Computed values

formula, system, theory, remark, high-frequency dielectric constant perpendicular to the c axis, ε_zz^∞ (z ∥ c)
wurtzite ZnO with Y on 4.17% of the cation sites and compensating vacancies on 2.08% of the cation sites, "stress-free, one quasi-random Zn45Y2O48 cell", HSE, the same calculation in r2SCAN+rVV10 missed its lab check, 3.70, 3.76